First-principles data

trigonal Ru₃Co₆Ni₅ (space group P3m1) / DFT-PBE (remark: doubtful: it includes the strain energy of another functional's geometry) / formation energy 0.11 eV atom⁻¹